Within r2SCAN+rVV10, Cs2NaYbI6 (space group Fm-3m) is found to have a formation energy of -1.59 eV/atom.

C6H3N2SBr (space group P-1) was studied in r2SCAN+rVV10, where its formation energy equals 0.12 eV/atom.